Relaxed structures from a DFT study of Si on Mg's site in MgZn7Se8 (F-43m)

They can include metastable forms and reference structures, such as a clean host or a free molecule. Learned potentials proposed many of the starting structures, and made any amorphous part.

A periodic cell (Mg3Se32SiZn28, charge +2), relaxed in r2SCAN:
64
Lattice="0 11.4043 0 -11.4043 0 0 0 0 11.4043" pbc="T T T"
Zn -2.879 2.876 0.086
Zn -8.526 8.525 0.081
Se -10.057 1.346 1.336
Se -1.338 10.062 1.339
Se -4.297 1.428 1.429
Se -7.182 4.221 1.437
Se -1.429 4.303 1.426
Se -9.974 7.108 1.425
Se -4.217 7.187 1.447
Se -7.101 9.974 1.423
Zn -2.882 0.078 2.88
Zn -5.725 2.869 2.864
Zn -0.093 2.875 2.877
Zn -8.537 5.678 2.861
Zn -2.872 5.719 2.87
Zn -11.322 8.522 2.878
Zn -5.687 8.531 2.868
Zn -8.525 11.315 2.872
Se -7.187 1.449 4.21
Se -9.955 4.214 4.209
Se -1.448 7.186 4.216
Se -4.219 9.952 4.218
Se -1.431 1.427 4.297
Se -4.276 4.276 4.276
Se -7.126 7.122 4.274
Se -9.971 9.973 4.293
Mg -5.699 0.008 5.698
Zn -8.536 2.865 5.68
Zn -2.865 2.869 5.725
Mg -11.394 5.704 5.697
Zn -5.7 5.7 5.699
Zn -8.532 8.536 5.719
Zn -2.868 8.532 5.687
Zn -11.399 11.403 5.702
Se -9.967 1.43 7.103
Se -7.121 4.279 7.119
Se -4.276 7.123 7.125
Se -1.424 9.973 7.101
Se -4.211 1.447 7.187
Se -1.438 4.221 7.182
Se -9.951 7.19 7.184
Se -7.18 9.959 7.18
Zn -8.527 0.073 8.526
Zn -11.319 2.872 8.525
Zn -5.682 2.865 8.534
Zn -8.533 5.718 8.533
Zn -2.862 5.68 8.535
Zn -5.72 8.536 8.533
Zn -0.081 8.524 8.526
Zn -2.874 11.314 8.526
Se -7.104 1.431 9.965
Se -4.212 4.216 9.951
Se -9.967 4.297 9.966
Se -1.425 7.107 9.972
Se -7.185 7.19 9.95
Se -4.293 9.972 9.972
Se -1.337 1.347 10.055
Se -10.058 10.067 10.059
Zn -8.525 2.873 11.318
Zn -2.874 8.524 11.323
Zn -5.703 0 11.397
Si -0.001 0.002 11.403
Zn -11.398 5.696 11.397
Mg -5.697 5.705 11.394

A periodic cell (Mg3Se32SiZn28), relaxed in r2SCAN with forces of up to 0.12 eV/Å left:
64
Lattice="0 11.4043 0 -11.4043 0 0 0 0 11.4043" pbc="T T T"
Zn -5.738 0.003 0.004
Zn -11.402 5.667 0.004
Zn -2.845 8.559 0.004
Zn -8.621 2.785 0.098
Zn -2.84 2.879 0.082
Zn -8.526 8.562 0.086
Se -10.065 1.341 1.34
Se -4.294 1.441 1.432
Se -9.967 7.111 1.434
Se -1.376 10.03 1.438
Se -7.167 4.238 1.46
Se -1.398 4.283 1.464
Se -4.236 7.171 1.458
Se -7.122 10.007 1.465
Zn -8.625 0.097 2.791
Zn -11.306 2.783 2.792
Zn -2.831 0.089 2.862
Zn -5.712 2.878 2.879
Zn -8.526 5.694 2.879
Zn -2.833 5.716 2.856
Zn -11.32 8.574 2.863
Zn -5.688 8.573 2.858
Se -7.174 1.468 4.235
Se -9.935 4.233 4.236
Se -1.433 7.198 4.216
Se -4.205 9.974 4.215
Se -1.4 1.466 4.282
Se -4.258 4.299 4.29
Se -7.108 7.149 4.29
Se -9.941 10.004 4.282
Mg -5.711 0 5.685
Zn -8.531 2.874 5.707
Zn -2.833 2.862 5.713
Zn -5.686 5.722 5.725
Mg -0.002 5.694 5.686
Zn -8.547 8.573 5.715
Zn -2.841 8.564 5.68
Zn -0.005 11.4 5.672
Se -9.976 1.429 7.114
Se -7.113 4.295 7.146
Se -4.255 7.15 7.145
Se -1.417 9.986 7.096
Se -4.254 1.473 7.152
Se -1.435 4.228 7.187
Se -9.934 7.152 7.152
Se -7.177 9.97 7.187
Zn -2.879 0.006 8.536
Zn -11.396 8.529 8.54
Zn -8.556 0.057 8.575
Zn -11.348 2.849 8.574
Zn -5.712 2.847 8.578
Zn -8.562 5.697 8.578
Zn -2.845 5.679 8.565
Zn -5.726 8.56 8.565
Se -1.423 1.445 10.005
Se -7.137 1.451 10.003
Se -4.223 4.222 9.963
Se -9.955 4.268 10.003
Se -1.411 7.091 9.986
Se -7.183 7.182 9.964
Se -9.957 9.983 10.009
Se -4.313 9.993 9.987
Si -0.89 10.513 10.506
Mg -5.706 5.699 11.403

A periodic cell (Mg3Se32SiZn28, charge +1, atomic moments summing to 0.6 μB), relaxed in r2SCAN:
64
Lattice="0 11.4043 0 -11.4043 0 0 0 0 11.4043" pbc="T T T"
Zn -2.889 2.875 0.044
Mg -5.688 5.713 -0.001
Zn -8.527 8.514 0.041
Se -1.335 10.067 1.333
Se -4.294 1.43 1.429
Se -7.163 4.234 1.449
Se -1.422 4.28 1.425
Se -9.97 7.107 1.427
Se -4.2 7.2 1.433
Se -7.121 9.978 1.426
Se -9.968 1.437 1.491
Zn -2.832 0.056 2.836
Zn -2.841 5.729 2.844
Zn -11.342 8.573 2.83
Zn -5.675 8.554 2.844
Zn -5.704 2.875 2.872
Zn -0.037 2.88 2.895
Zn -8.529 5.69 2.868
Zn -8.522 11.367 2.89
Se -7.16 1.467 4.243
Se -9.932 4.237 4.248
Se -1.43 7.201 4.201
Se -4.202 9.965 4.203
Se -1.426 1.432 4.297
Se -4.254 4.296 4.268
Se -7.103 7.136 4.267
Se -9.965 9.973 4.293
Zn -8.542 2.852 5.722
Zn -2.863 2.868 5.722
Mg -11.402 5.713 5.691
Zn -5.691 5.701 5.699
Zn -8.529 8.534 5.715
Zn -2.848 8.548 5.674
Zn -11.4 11.399 5.709
Mg -5.689 11.401 5.691
Se -9.979 1.421 7.131
Se -7.112 4.279 7.126
Se -4.261 7.131 7.112
Se -1.426 9.973 7.117
Se -4.241 1.46 7.168
Se -1.438 4.23 7.173
Se -9.933 7.156 7.168
Se -7.168 9.958 7.173
Zn -2.862 5.68 8.535
Zn -5.712 8.531 8.531
Zn -0.041 8.51 8.522
Zn -2.887 11.357 8.524
Zn -8.555 0.024 8.558
Zn -11.379 2.839 8.56
Zn -5.713 2.843 8.556
Zn -8.545 5.68 8.553
Se -4.242 4.233 9.94
Se -7.166 7.16 9.939
Se -7.13 1.418 9.986
Se -1.483 1.422 9.979
Se -9.976 4.264 9.981
Se -1.424 7.105 9.97
Se -9.976 9.917 9.97
Se -4.291 9.971 9.968
Si -11.335 0.064 11.343
Zn -2.829 8.566 11.343
Zn -8.548 2.847 11.388
Zn -11.398 5.685 11.4
Zn -5.707 11.397 11.402

A periodic cell (Mg7Se64SiZn56, charge +2), relaxed in r2SCAN:
128
Lattice="-11.4043 0 11.4043 0 11.4043 11.4043 -11.4043 11.4043 0" pbc="T T T"
Zn -2.878 2.875 0.092
Zn -8.53 8.527 0.092
Zn -2.88 0.092 2.879
Zn -5.725 2.871 2.872
Zn -0.095 2.874 2.876
Zn -8.532 5.68 2.872
Zn -2.871 5.726 2.871
Zn -11.314 8.527 2.878
Zn -5.68 8.533 2.871
Zn -8.53 11.314 2.876
Se -4.276 4.275 4.277
Se -7.126 7.125 4.278
Se -9.978 9.977 4.303
Se -12.829 12.826 4.304
Zn -8.532 2.87 5.68
Zn -2.873 2.871 5.725
Zn -5.702 5.701 5.703
Zn -8.533 8.532 5.725
Zn -2.871 8.532 5.679
Zn -14.248 8.56 5.708
Zn -11.404 11.403 5.747
Zn -8.562 14.247 5.708
Se -7.127 4.275 7.128
Se -4.277 7.125 7.127
Se -12.834 9.972 7.137
Se -9.976 12.831 7.137
Se -9.954 7.157 7.159
Se -7.16 9.951 7.161
Se -15.651 12.852 7.159
Se -12.856 15.647 7.16
Zn -8.53 0.088 8.529
Zn -11.314 2.874 8.528
Zn -5.681 2.87 8.533
Zn -8.533 5.725 8.534
Zn -2.872 5.68 8.533
Zn -5.725 8.532 8.534
Zn -0.092 8.527 8.529
Zn -2.876 11.313 8.529
Zn -14.249 5.707 8.56
Zn -17.103 8.56 8.561
Zn -11.397 8.557 8.557
Zn -14.252 11.412 8.558
Zn -8.559 11.396 8.558
Zn -5.709 14.247 8.56
Zn -11.413 14.251 8.559
Zn -8.562 17.101 8.562
Se -9.945 9.943 9.946
Se -12.862 12.86 9.947
Se -9.98 4.298 9.98
Se -12.834 7.133 9.975
Se -7.158 7.156 9.955
Se -15.673 9.973 9.975
Se -4.301 9.977 9.979
Se -18.507 12.826 9.98
Se -7.136 12.831 9.976
Se -15.649 15.646 9.953
Se -9.976 15.67 9.976
Se -12.83 18.503 9.979
Zn -8.529 2.874 11.314
Zn -2.875 8.528 11.314
Zn -11.404 5.745 11.403
Zn -14.251 8.558 11.411
Zn -8.557 8.557 11.397
Zn -17.064 11.404 11.405
Mg -11.404 11.401 11.405
Zn -5.747 11.403 11.404
Zn -14.251 14.251 11.396
Zn -8.559 14.251 11.413
Mg -17.105 17.103 11.413
Zn -11.405 17.062 11.405
Si -11.408 22.804 11.407
Se -21.469 12.739 12.741
Se -12.745 21.462 12.747
Se -12.83 4.298 12.829
Se -9.975 7.133 12.833
Se -18.508 9.977 12.831
Se -7.136 9.972 12.834
Se -15.672 12.831 12.834
Se -4.303 12.827 12.829
Se -12.834 15.669 12.834
Se -9.978 18.503 12.831
Se -15.65 7.158 12.853
Se -12.863 9.943 12.863
Se -9.946 12.86 12.863
Se -18.597 15.613 12.856
Se -7.16 15.647 12.856
Se -15.615 18.595 12.855
Zn -8.561 5.706 14.248
Zn -5.708 8.559 14.248
Zn -14.25 11.397 14.25
Zn -17.102 14.248 14.248
Zn -14.248 17.101 14.248
Zn -11.412 8.558 14.251
Zn -8.558 11.412 14.252
Zn -11.396 14.251 14.251
Se -15.647 9.952 15.648
Se -18.597 12.852 15.616
Se -21.358 15.611 15.614
Se -9.952 15.646 15.649
Se -12.855 18.595 15.616
Se -15.615 21.353 15.615
Se -12.853 7.157 15.65
Se -9.975 9.973 15.673
Se -12.833 12.831 15.673
Se -7.158 12.852 15.652
Se -15.678 15.676 15.678
Se -18.535 18.531 15.679
Zn -8.561 8.56 17.101
Mg -17.106 11.407 17.106
Zn -11.405 11.404 17.063
Zn -14.248 14.248 17.101
Mg -22.8 17.103 17.107
Zn -17.107 17.105 17.106
Mg -11.411 17.103 17.106
Mg -17.107 22.796 17.108
Se -12.83 9.977 18.508
Se -9.98 12.826 18.507
Se -18.535 15.676 18.534
Se -15.68 18.532 18.534
Se -15.616 12.853 18.597
Se -12.856 15.613 18.597
Se -21.359 18.595 18.598
Se -18.599 21.353 18.598
Se -15.615 15.612 21.357
Se -18.598 18.595 21.359
Se -12.741 12.739 21.469
Se -21.47 21.467 21.471
Mg -17.107 17.103 22.801

A periodic cell (Mg7Se64SiZn56), relaxed in r2SCAN:
128
Lattice="-11.4043 0 11.4043 0 11.4043 11.4043 -11.4043 11.4043 0" pbc="T T T"
Zn -2.832 2.872 0.072
Zn -8.533 8.573 0.068
Zn -2.832 0.074 2.876
Zn -5.708 2.866 2.868
Zn -8.541 5.7 2.867
Zn -11.334 8.574 2.872
Se -4.271 4.279 4.285
Se -7.124 7.132 4.285
Se -9.954 10.006 4.284
Se -12.802 12.855 4.287
Zn -8.544 2.86 5.705
Mg -11.412 5.706 5.71
Zn -5.703 5.702 5.709
Zn -2.863 8.542 5.682
Zn -14.24 8.569 5.703
Zn -8.558 8.561 5.705
Mg -17.099 11.394 5.71
Zn -11.4 11.409 5.706
Zn -14.249 14.255 5.706
Se -7.127 4.276 7.139
Se -4.276 7.127 7.134
Se -12.824 9.983 7.139
Se -9.968 12.84 7.13
Se -9.946 7.16 7.164
Se -7.164 9.95 7.161
Se -15.647 12.862 7.164
Se -12.858 15.645 7.162
Zn -5.725 8.546 8.546
Zn -0.01 8.538 8.538
Zn -2.861 11.397 8.545
Zn -14.264 17.085 8.546
Zn -8.534 0.066 8.57
Zn -11.341 2.864 8.572
Zn -14.243 5.709 8.563
Zn -8.557 5.702 8.564
Zn -17.101 8.566 8.564
Zn -11.398 8.556 8.558
Zn -14.253 11.412 8.559
Zn -8.553 11.411 8.554
Zn -17.108 14.253 8.564
Zn -11.4 14.256 8.555
Se -9.939 9.949 9.95
Se -9.959 4.279 10.004
Se -12.825 7.134 9.986
Se -7.162 7.158 9.952
Se -15.671 9.981 9.986
Se -4.316 9.978 9.982
Se -18.526 12.85 10.005
Se -7.128 12.841 9.98
Se -12.857 12.867 9.952
Se -15.648 15.643 9.951
Se -9.966 15.68 9.98
Se -12.829 18.492 9.98
Si -0.885 10.51 10.524
Mg -17.098 5.706 11.398
Zn -11.4 5.703 11.409
Zn -2.859 8.547 11.396
Zn -14.254 8.556 11.413
Zn -8.553 8.554 11.409
Zn -17.106 11.408 11.409
Mg -11.402 11.403 11.407
Zn -5.724 11.412 11.41
Zn -14.255 14.255 11.41
Zn -8.551 14.26 11.412
Mg -17.117 17.092 11.411
Zn -11.399 17.087 11.41
Zn -20.034 14.182 11.496
Se -21.496 12.72 12.717
Se -9.97 7.127 12.839
Se -7.129 9.98 12.841
Se -15.681 12.837 12.839
Se -4.284 12.833 12.838
Se -12.828 15.678 12.841
Se -9.974 18.525 12.835
Se -12.804 4.281 12.857
Se -15.647 7.16 12.867
Se -12.86 9.948 12.87
Se -18.527 10.004 12.855
Se -9.942 12.865 12.867
Se -18.578 15.635 12.866
Se -7.155 15.654 12.865
Se -15.649 18.563 12.86
Se -12.811 21.408 12.856
Zn -20.033 11.503 14.18
Zn -22.713 14.182 14.181
Zn -14.249 5.702 14.257
Zn -17.109 8.56 14.255
Zn -11.401 8.552 14.255
Zn -14.257 11.409 14.255
Zn -8.55 11.412 14.261
Zn -17.115 14.27 14.266
Zn -11.398 14.258 14.26
Zn -19.944 17.101 14.265
Zn -14.247 17.12 14.258
Zn -17.094 19.968 14.257
Se -12.858 7.157 15.649
Se -15.65 9.948 15.646
Se -18.574 12.867 15.637
Se -21.343 15.637 15.634
Se -12.846 18.592 15.633
Se -15.617 21.365 15.632
Se -9.969 9.977 15.68
Se -12.831 12.838 15.681
Se -7.154 12.86 15.659
Se -15.667 15.692 15.687
Se -9.946 15.652 15.656
Se -18.519 18.545 15.687
Mg -17.119 11.41 17.095
Zn -11.407 11.402 17.085
Zn -19.945 14.269 17.098
Zn -14.252 14.262 17.113
Mg -22.8 17.09 17.094
Zn -17.095 17.119 17.113
Zn -19.95 19.964 17.112
Se -12.833 9.973 18.495
Se -9.979 12.826 18.525
Se -18.52 15.691 18.543
Se -15.666 18.544 18.541
Se -15.648 12.861 18.564
Se -12.851 15.628 18.594
Se -21.348 18.561 18.56
Se -18.58 21.361 18.593
Zn -17.097 14.263 19.962
Zn -19.95 17.116 19.963
Se -12.797 12.84 21.421
Se -15.617 15.629 21.363
Se -18.578 18.591 21.364
Se -21.362 21.403 21.4

A periodic cell (Mg7Se64SiZn56, charge +1, atomic moments summing to 0.7 μB), relaxed in r2SCAN:
128
Lattice="-11.4043 0 11.4043 0 11.4043 11.4043 -11.4043 11.4043 0" pbc="T T T"
Zn -2.878 2.877 0.048
Zn -8.532 8.531 0.027
Zn -2.866 0.071 2.863
Zn -5.727 2.872 2.874
Zn -0.048 2.885 2.884
Zn -8.546 5.691 2.868
Zn -2.878 5.723 2.876
Zn -5.701 8.541 2.867
Zn -11.35 8.556 2.854
Zn -8.538 11.375 2.87
Se -4.29 4.278 4.289
Se -7.133 7.12 4.285
Se -9.973 9.982 4.294
Se -12.835 12.843 4.301
Zn -8.55 2.86 5.699
Zn -2.876 2.871 5.725
Zn -5.717 5.698 5.711
Zn -8.544 8.539 5.718
Zn -2.875 8.536 5.691
Zn -14.238 8.571 5.687
Zn -11.405 11.411 5.724
Mg -5.702 11.41 5.705
Zn -8.552 14.258 5.706
Mg -11.399 17.102 5.703
Se -7.137 4.271 7.135
Se -4.289 7.117 7.128
Se -12.829 9.982 7.135
Se -9.976 12.834 7.133
Se -9.951 7.155 7.161
Se -7.163 9.947 7.16
Se -15.658 12.861 7.164
Se -12.864 15.649 7.163
Zn -8.528 0.034 8.526
Zn -11.366 2.866 8.543
Zn -5.702 2.86 8.549
Zn -14.249 5.715 8.549
Zn -8.549 5.711 8.548
Zn -2.873 5.686 8.54
Zn -5.723 8.536 8.538
Zn -0.034 8.527 8.525
Zn -17.096 8.56 8.549
Zn -2.869 11.37 8.538
Zn -11.4 8.555 8.553
Zn -14.258 11.414 8.556
Zn -8.555 11.403 8.554
Zn -11.411 14.258 8.557
Zn -5.705 14.257 8.553
Zn -8.552 17.106 8.552
Se -9.945 9.945 9.945
Se -12.862 12.862 9.948
Se -15.655 15.645 9.949
Se -9.984 4.289 9.985
Se -12.833 7.134 9.981
Se -7.161 7.154 9.95
Se -15.679 9.979 9.981
Se -4.298 9.98 9.969
Se -18.527 12.826 9.983
Se -7.134 12.835 9.976
Se -9.977 15.679 9.976
Se -12.833 18.516 9.969
Zn -2.86 8.553 11.344
Zn -8.537 2.872 11.368
Zn -11.415 5.722 11.414
Zn -14.262 8.555 11.413
Zn -8.553 8.555 11.399
Si -22.785 11.403 11.395
Zn -17.096 11.402 11.411
Mg -11.406 11.4 11.407
Zn -5.726 11.409 11.403
Zn -14.256 14.257 11.399
Zn -8.558 14.258 11.41
Mg -17.1 17.111 11.413
Zn -11.405 17.092 11.402
Mg -5.702 17.101 11.399
Se -12.845 4.295 12.845
Se -9.98 7.134 12.833
Se -18.53 9.973 12.836
Se -7.134 9.981 12.83
Se -21.396 12.848 12.845
Se -15.678 12.829 12.831
Se -4.303 12.842 12.834
Se -12.828 15.676 12.827
Se -9.973 18.519 12.829
Se -15.622 18.59 12.848
Se -12.818 21.42 12.809
Se -15.659 7.159 12.865
Se -12.867 9.944 12.867
Se -9.947 12.863 12.863
Se -18.573 15.64 12.861
Se -7.165 15.651 12.864
Zn -8.548 5.717 14.249
Zn -5.687 8.572 14.238
Zn -14.238 17.124 14.239
Zn -11.413 8.555 14.261
Zn -14.259 11.401 14.258
Zn -8.555 11.414 14.258
Zn -17.097 14.262 14.25
Zn -11.4 14.257 14.255
Se -18.57 12.867 15.636
Se -21.342 15.645 15.638
Se -12.846 18.59 15.623
Se -15.623 21.363 15.624
Se -12.865 7.157 15.657
Se -15.656 9.944 15.651
Se -9.98 9.978 15.679
Se -12.831 12.829 15.677
Se -7.164 12.86 15.658
Se -9.95 15.646 15.653
Se -15.667 15.693 15.669
Se -18.518 18.544 15.667
Zn -8.548 8.561 17.095
Zn -11.414 11.399 17.093
Zn -14.249 14.263 17.097
Zn -17.095 17.119 17.096
Mg -11.413 17.109 17.103
Mg -17.099 22.8 17.1
Se -12.841 9.968 18.523
Se -9.984 12.824 18.524
Se -18.523 15.686 18.525
Se -15.666 18.544 18.52
Se -15.632 12.867 18.574
Se -12.858 15.635 18.578
Se -21.343 18.571 18.564
Se -18.566 21.349 18.566
Se -15.633 15.64 21.345
Se -18.564 18.571 21.345
Se -21.36 21.353 21.35
Se -12.831 12.825 21.408

A periodic cell (Mg3Se32SiZn28), relaxed in r2SCAN:
64
Lattice="0 11.4043 0 -11.4043 0 0 0 0 11.4043" pbc="T T T"
Zn -2.941 2.893 0.03
Mg -5.67 5.731 0.029
Zn -0.011 5.669 0.005
Zn -8.509 8.456 0.028
Zn -5.732 11.39 0.01
Zn -8.581 2.821 0.069
Se -1.246 10.154 1.245
Se -4.311 1.425 1.437
Se -1.435 4.26 1.44
Se -9.975 7.086 1.434
Se -4.171 7.233 1.426
Se -7.142 9.963 1.437
Se -7.147 4.254 1.464
Se -9.902 1.498 1.67
Zn -2.76 0.044 2.766
Zn -2.837 5.735 2.836
Zn -11.358 8.632 2.76
Zn -5.67 8.563 2.839
Zn -5.718 2.86 2.882
Zn -0.023 2.892 2.947
Zn -8.536 5.687 2.882
Zn -8.51 11.371 2.943
Se -1.427 7.233 4.168
Se -4.168 9.975 4.166
Se -1.434 1.426 4.314
Se -7.142 1.466 4.291
Se -9.929 4.262 4.292
Se -4.263 4.304 4.259
Se -7.095 7.137 4.267
Se -9.978 9.964 4.31
Zn -8.574 2.823 5.746
Zn -2.883 2.862 5.713
Zn -5.708 5.686 5.707
Mg -0.03 5.732 5.668
Zn -8.542 8.52 5.717
Zn -2.841 8.562 5.667
Mg -5.669 11.37 5.668
Zn -0.01 11.39 5.734
Se -4.293 1.469 7.139
Se -7.137 4.264 7.137
Se -1.464 4.252 7.146
Se -9.934 7.11 7.14
Se -4.266 7.135 7.095
Se -7.149 9.938 7.147
Se -1.44 9.962 7.142
Se -10.002 1.401 7.175
Zn -2.882 5.684 8.538
Zn -5.719 8.519 8.538
Zn -0.03 8.459 8.508
Zn -2.947 11.373 8.508
Zn -5.747 2.825 8.576
Zn -0.071 2.819 8.582
Zn -8.579 5.654 8.575
Zn -8.584 11.333 8.582
Se -1.671 1.496 9.903
Se -4.29 4.259 9.932
Se -7.142 7.109 9.931
Se -9.904 9.731 9.903
Se -7.177 1.399 10.001
Se -10.002 4.224 10
Se -1.438 7.09 9.973
Se -4.313 9.963 9.974
Si -11.154 0.245 11.152
Zn -2.767 8.633 11.359

A periodic cell (Mg3Se32SiZn28, charge +2), relaxed in HSE06:
64
Lattice="0 11.4043 0 -11.4043 0 0 0 0 11.4043" pbc="T T T"
Zn -2.868 2.866 0.08
Zn -8.535 8.534 0.078
Se -10.065 1.335 1.328
Se -1.329 10.071 1.329
Se -4.29 1.423 1.423
Se -7.183 4.219 1.436
Se -1.423 4.294 1.422
Se -9.978 7.112 1.422
Se -4.215 7.187 1.443
Se -7.108 9.978 1.421
Zn -2.869 0.075 2.868
Zn -5.715 2.86 2.856
Zn -0.082 2.866 2.866
Zn -8.543 5.686 2.855
Zn -2.862 5.71 2.86
Zn -11.326 8.533 2.867
Zn -5.693 8.54 2.86
Zn -8.535 11.321 2.865
Se -7.187 1.445 4.21
Se -9.957 4.214 4.209
Se -1.444 7.186 4.214
Se -4.216 9.957 4.214
Se -1.424 1.423 4.289
Se -4.274 4.274 4.273
Se -7.127 7.126 4.273
Se -9.977 9.978 4.288
Mg -5.698 0.007 5.697
Zn -8.543 2.858 5.687
Zn -2.857 2.86 5.714
Mg -11.395 5.704 5.697
Zn -5.701 5.699 5.7
Zn -8.541 8.544 5.712
Zn -2.861 8.54 5.691
Zn -11.402 11.403 5.701
Se -9.974 1.426 7.107
Se -7.125 4.276 7.123
Se -4.274 7.126 7.126
Se -1.422 9.978 7.107
Se -4.211 1.445 7.187
Se -1.437 4.218 7.182
Se -9.955 7.19 7.186
Se -7.182 9.963 7.182
Zn -8.536 0.074 8.536
Zn -11.325 2.864 8.535
Zn -5.689 2.858 8.542
Zn -8.542 5.712 8.541
Zn -2.856 5.687 8.542
Zn -5.713 8.544 8.541
Zn -0.079 8.534 8.535
Zn -2.866 11.321 8.535
Se -7.109 1.426 9.973
Se -4.211 4.214 9.955
Se -9.974 4.292 9.973
Se -1.423 7.112 9.977
Se -7.186 7.19 9.954
Se -4.289 9.977 9.977
Se -1.329 1.336 10.063
Se -10.066 10.073 10.066
Zn -8.536 2.864 11.324
Zn -2.866 8.534 11.326
Si -11.402 0.002 11.401
Zn -11.401 5.698 11.401
Mg -5.697 5.704 11.394
Zn -5.702 11.403 11.4

A periodic cell (Mg3Se32SiZn28), relaxed in HSE06:
64
Lattice="0 11.4043 0 -11.4043 0 0 0 0 11.4043" pbc="T T T"
Zn -5.73 0 0.001
Zn -0.001 5.675 0.001
Zn -2.849 8.556 0.009
Zn -8.623 2.782 0.114
Zn -2.841 2.869 0.082
Zn -8.535 8.564 0.083
Se -10.09 1.316 1.321
Se -4.295 1.438 1.433
Se -9.967 7.11 1.434
Se -1.362 10.044 1.423
Se -7.159 4.247 1.461
Se -1.397 4.278 1.464
Se -4.242 7.164 1.457
Se -7.127 10.009 1.464
Zn -8.625 0.109 2.787
Zn -11.296 2.781 2.787
Zn -2.834 0.082 2.857
Zn -5.709 2.877 2.877
Zn -8.528 5.697 2.878
Zn -2.838 5.711 2.855
Zn -11.324 8.571 2.857
Zn -5.694 8.569 2.856
Se -7.166 1.467 4.243
Se -9.938 4.239 4.243
Se -1.436 7.193 4.22
Se -4.211 9.97 4.22
Se -1.397 1.463 4.276
Se -4.259 4.295 4.29
Se -7.11 7.147 4.29
Se -9.943 10.008 4.276
Zn -8.534 2.871 5.709
Zn -2.837 2.858 5.709
Zn -5.691 5.715 5.719
Mg -0.005 5.696 5.688
Zn -8.548 8.569 5.709
Zn -2.844 8.561 5.691
Mg -5.71 11.401 5.688
Zn -0.006 11.4 5.682
Se -9.974 1.431 7.115
Se -7.114 4.292 7.146
Se -4.262 7.144 7.139
Se -1.42 9.986 7.109
Se -4.255 1.466 7.15
Se -1.436 4.229 7.186
Se -9.94 7.151 7.151
Se -7.177 9.97 7.186
Zn -2.872 0.011 8.54
Zn -11.395 8.534 8.541
Zn -8.555 0.064 8.575
Zn -11.341 2.849 8.575
Zn -5.706 2.849 8.573
Zn -8.557 5.7 8.573
Zn -2.846 5.69 8.561
Zn -5.716 8.559 8.561
Se -1.403 1.435 10.021
Se -7.136 1.458 10.008
Se -4.219 4.227 9.966
Se -9.948 4.269 10.008
Se -1.413 7.106 9.985
Se -7.179 7.186 9.966
Se -9.97 10.002 10.022
Se -4.299 9.992 9.985
Si -0.891 10.514 10.504
Mg -5.705 5.701 11.398

A periodic cell (Mg3Se32SiZn28, charge +2), relaxed in DD-RSH-CAM:
64
Lattice="0 11.4043 0 -11.4043 0 0 0 0 11.4043" pbc="T T T"
Zn -2.867 2.865 0.076
Zn -8.537 8.535 0.074
Se -10.073 1.328 1.321
Se -1.323 10.077 1.323
Se -4.29 1.422 1.422
Se -7.175 4.226 1.429
Se -1.423 4.293 1.421
Se -9.979 7.112 1.421
Se -4.222 7.179 1.437
Se -7.109 9.979 1.42
Zn -2.868 0.071 2.867
Zn -5.714 2.86 2.855
Zn -0.078 2.864 2.865
Zn -8.543 5.687 2.854
Zn -2.861 5.71 2.86
Zn -11.33 8.534 2.866
Zn -5.693 8.541 2.86
Zn -8.536 11.326 2.864
Se -7.18 1.439 4.217
Se -9.963 4.221 4.217
Se -1.438 7.179 4.222
Se -4.223 9.963 4.222
Se -1.424 1.422 4.289
Se -4.274 4.273 4.273
Se -7.128 7.126 4.273
Se -9.978 9.978 4.288
Mg -5.697 0.007 5.696
Zn -8.543 2.858 5.688
Zn -2.856 2.86 5.713
Mg -11.394 5.704 5.696
Zn -5.701 5.699 5.7
Zn -8.541 8.545 5.711
Zn -2.86 8.541 5.692
Zn -11.402 11.403 5.7
Se -9.975 1.424 7.108
Se -7.125 4.275 7.124
Se -4.274 7.126 7.127
Se -1.421 9.979 7.108
Se -4.218 1.439 7.179
Se -1.43 4.226 7.175
Se -9.961 7.183 7.178
Se -7.174 9.97 7.174
Zn -8.537 0.071 8.536
Zn -11.328 2.864 8.535
Zn -5.69 2.858 8.542
Zn -8.542 5.711 8.541
Zn -2.855 5.688 8.542
Zn -5.712 8.545 8.541
Zn -0.075 8.535 8.536
Zn -2.865 11.325 8.536
Se -7.11 1.424 9.975
Se -4.218 4.221 9.961
Se -9.975 4.291 9.975
Se -1.422 7.112 9.978
Se -7.179 7.183 9.96
Se -4.288 9.978 9.978
Se -1.322 1.329 10.071
Se -10.074 10.08 10.074
Zn -8.536 2.864 11.328
Zn -2.864 8.536 11.33
Si -11.403 0.001 11.401
Zn -11.401 5.698 11.401
Mg -5.697 5.705 11.394
Zn -5.701 11.403 11.4
